Calculations on La substituting for Sr in Sr2CuSi2O7 (P-421m) (1 in 8) with N12 yield a net spin moment of the cell of 3.001 μB and a largest spin moment on one atom of 0.507 μB.
With r²SCAN, we obtain for a neutral Sr vacancy in Sr2OsO6 (P-3) (27-atom cell) a mean outward shift of the defect site's first shell of neighbours of 0.041 Å and a largest shift of a host atom of 0.669 Å.